formula; theory; remark; ΔH of reaction at 298 K [kJ mol⁻¹]
homogeneous gas-phase protolytic reaction between MoH(O)2Cl and H2 producing MoH2(O)2 and HCl; CCSD(T)//ωB97X-D3(BJ); the same calculation in ωB97M-V missed its lab check on transition metals' reaction enthalpies; 142.0